Simulation summary

Calculations on monoclinic Li<sub>2</sub>Ga<sub>2</sub>S<sub>3</sub>O in Pc with r2SCAN (remark: doubtful: it includes the strain energy of another functional's geometry) yield a mixing energy relative to LiGaO<sub>2</sub> and LiGaS<sub>2</sub> in the Pna21 structure of 32.58 meV atom⁻¹.